Within r²SCAN, ZrMn6Ge6 (space group P6/mmm) is found to have a bulk modulus of 145 GPa. Within r²SCAN, ScMo2O6 (space group P4_2/mnm) is found to have a volume of 11.5 Å^3/atom. Cu2SiS3 (space group Cmc2_1) was studied in B3LYP, where its net magnetization equals 0.00 μB/atom. Ca4YO(BO3)3 (space group Cm) (window: 50 90) was studied in HSE06, where its HSE06-calculated position of the strongest infrared absorption line in the range 50 to 90 cm⁻¹ equals 63 cm⁻¹, its HSE06 band strength of the strongest infrared absorption between 50 and 90 cm⁻¹ equals 10 km/mol per formula unit, its ΣI_IR/V (50–90 cm⁻¹, HSE06) equals 0.05 km/mol per Å³, its integrated intensity of the most intense infrared peak in the 50–90 cm⁻¹ range as a percentage of the full-spectrum total (HSE06) equals 0.00 % and its highest Γ-point phonon frequency without LO–TO splitting (HSE06) equals 1380 cm⁻¹. Within r²SCAN, LaRh6SiAs3 (space group P-6m2) is found to have a volume of 15.6 Å^3/atom. Sb2TeBr (space group R-3m) was studied in a fit to the RPA's screening (on r²SCAN's bands), where its inverse screening length equals 1.13 Å⁻¹. chalcopyrite ZnSnP2 (space group I-42d) was studied in r²SCAN's bands fitted to HSE06's (with spin-orbit coupling), where its HSE06+SOC band gap of the bands used equals 1.71 eV. Within r²SCAN, the (11-1) surface of NiPtSi2 (space group P21/m) (no spin) is found to have a workfunction of 4.90 eV. Al4GeC4 (space group P6_3mc) was studied in r²SCAN+rVV10, where its theoretical band gap equals 1.14 eV. SrZn2N2 (space group P-3m1) was studied in HSE06, where its formation enthalpy equals -0.29 eV/atom. La2MgGeO6 (space group R-3) (temperature: 300) was studied in PBEsol, where its maximum directional κ_lat at room temperature from the phonon BTE with PBEsol force constants equals 2.52 W/(m K), its PBEsol-BTE mean phonon thermal conductivity at room temperature neglecting phonon-isotope scattering equals 2.06 W/(m K), its four-phonon scattering fraction for heat-carrying phonons at room temperature (BTE, PBEsol) equals 21.7 %, its phonon mean free path at 50% cumulative lattice thermal conductivity at room temperature (BTE, PBEsol) equals 1.9 nm, its κ_lat (a axis, 300 K, PBEsol BTE) equals 1.80 W/(m K) and its b-axis lattice thermal conductivity κ_lat at room temperature (PBEsol, phonon BTE) equals 1.80 W/(m K). Within r²SCAN, Ca2LaGa4 (space group Immm) is found to have a ρλ of 25.3 10⁻¹⁶ Ω m², a (ρλ)_min (best transport axis) of 17.2 10⁻¹⁶ Ω m², a resistivity–mean free path product along the least favorable axis of 69.5 10⁻¹⁶ Ω m² and a charge-current spin polarization Pj (majority spin positive) of 0.00 %.